{"formula": "CaCoSi2O6", "sg": "C2/c", "xc": "r2SCAN+U", "calculated energy gap [eV]": 3.65}
{"formula": "monoclinic gallium rhodium tin oxide (Ga16RhSn7O32)", "sg": "Cm", "xc": "hybrid DFT (HSE06)", "calculated energy gap [eV]": 2.91}
{"formula": "trigonal rubidium vanadium oxide (Rb3V5O14)", "sg": "P31m", "xc": "r2SCANh", "calculated energy gap [eV]": 3.26}
{"formula": "chalcopyrite LiInSe2", "sg": "I-42d", "xc": "HSE06+D3", "calculated energy gap [eV]": 2.72, "experimental value": "LiInSe2 (Pna21): band gap = 2.86 eV"}
{"formula": "triclinic Ag4TeSe2", "sg": "P1", "xc": "r2SCAN+rVV10", "calculated energy gap [eV]": 0.41}
{"formula": "trigonal Sr8Pt7HfTe8O48", "sg": "P312", "xc": "r2SCANh", "calculated energy gap [eV]": 3.73}
{"formula": "orthorhombic potassium copper phosphide (K2CuP)", "sg": "Cmcm", "xc": "hybrid DFT (HSE06)", "calculated energy gap [eV]": 1.89}
{"formula": "tetragonal rhodium uranium oxide (Rh2UO6)", "sg": "P42/mnm", "xc": "an optimally tuned hybrid with spin-orbit coupling", "calculated energy gap [eV]": 1.30}